Within r2SCAN, AuTa2 (001) in Fmmm, No. 69 is found to have a vacuum work function of 4.04 eV.